First-principles data

Zn₂CdMn₃Te₆ (P312) by PBE (remark: not the ground state; doubtful: the cell and its end members may not have kept one structure) -> energy of mixing ΔE_mix (reference states: CdMnTe₂ and ZnMnTe₂, both in space group P312) 6.327 meV per atom